Simulation summary

HISS + transition-state theory with a kT/h prefactor gives an O vacancy near the interface between monoclinic HfO₂(001) and amorphous SiO₂, HfO₂ on top (2.2 Å into the amorphous SiO2 from interface 1, total charge 0, reaction: among the atoms of Si-Si + NH3, a step that breaks Si-Si and N-H and forms Hf-O, Hf-N, Hf-O, Si-O and Si-H) (remark: one path at one site in one model; a more direct path may be much lower; not checked against measurements) an order of magnitude, log10(k/s⁻¹), of the forward rate with zero-point vibrational energy correction at 125 °C of 2.9, an order of magnitude, log10(k/s⁻¹), of the forward rate with zero-point vibrational energy correction at 400 °C of 7.2, a log10(k_rev/s⁻¹) with zero-point energy correction at 125 °C of -30.9 and a log10(k_rev/s⁻¹) with zero-point energy correction at 400 °C of -12.8. HSE06 + transition-state theory with a kT/h prefactor gives near-interface oxygen vacancy in a-Al₂O₃/a-SiO₂ (0.5 Å into the amorphous SiO2 from interface 1, total charge 0, reaction: the O vacancy + H2 → 2 H on its cations) (remark: one path at one site in one model; not checked against measurements) an order of magnitude, log10(k/s⁻¹), of the forward rate with zero-point vibrational energy correction at 125 °C of -18.7, an order of magnitude, log10(k/s⁻¹), of the forward rate with zero-point vibrational energy correction at 400 °C of -5.5, a log10(k_rev/s⁻¹) with zero-point energy correction at 125 °C of -20.8 and a log10(k_rev/s⁻¹) with zero-point energy correction at 400 °C of -6.8.